Calculated properties

Crystal	Space group	observed	Method	Theoretical E$_g$ [eV]
rhombohedral ZrPa$_3$S$_4$	R$\bar{3}$m	-	r2SCAN	0.00
trigonal magnesium antimonide	P$\bar{3}$m1	band gap 0.82 eV (hexagonal)	HSE06	0.60